First-principles data

tetragonal La2PSb in P4/mmm, no. 123 / r2SCAN meta-GGA / formation energy -1.59 eV atom⁻¹
orthorhombic HfSiGe2O8 in Cmmm, no. 65 / DFT (PBEsol) / formation energy -2.42 eV atom⁻¹